Calculated properties

(001) orthorhombic BaF2 surface, 16.0 Å slab | GGA-PBE | average distance from each atom to its closest neighbor 2.610 angstrom | film thickness measured between the outermost atomic centers 14.41 angstrom | shortest interatomic distance d_min 2.556 angstrom
(001) orthorhombic CoWP surface (space group Pnma), 10.0 Å slab | r2SCAN meta-GGA | average distance from each atom to its closest neighbor 2.240 angstrom | film thickness measured between the outermost atomic centers 8.788 angstrom | shortest interatomic distance d_min 2.148 angstrom